La$_{2}$Pd [Pnma] / PET-OMat-S (machine-learned potential) (remark: without LO-TO splitting) / highest-frequency Γ mode without LO–TO splitting 113 cm-1
WTeO$_{6}$ [P3] / r2SCAN (remark: doubtful: two programs disagree under PBEsol) / harmonic average of the effective mass of holes over crystal directions 4.965 m_e